- bare Mo(110) vs. AlN(0001), surface Al atoms ¾ NH2-capped and ¼ NH3-capped, initial uptake of MoO2Cl2 after the inhibitor butanal (100 Pa; a layer with a one-molecule gap in each cell wherever it stays), p_precursor = 10 Pa: transition-state theory on r2SCAN+rVV10 (no better than guessing on published processes) (remark: this method missed its lab check on sticking probabilities; first steps on ideal surfaces, not a film's selectivity; the limits are for a further step that takes 1 s or no time; this approach missed its lab check on selectivity; uptake on AlN is rough; uptake on Mo(110) is rough) lower bound on log10(r_uptake on Mo(110) / r_uptake on AlN) at 250 °C 2.1, lower bound on log10(r_uptake on Mo(110) / r_uptake on AlN) at 400 °C 2.9, lower bound on log10(r_uptake on Mo(110) / r_uptake on AlN) at 550 °C 3.4, upper bound of log_10(r_Mo(110)/r_AlN), r = uptake rate, at 250 °C 5.4, upper bound of log_10(r_Mo(110)/r_AlN), r = uptake rate, at 400 °C 5.5, upper bound of log_10(r_Mo(110)/r_AlN), r = uptake rate, at 550 °C 5.5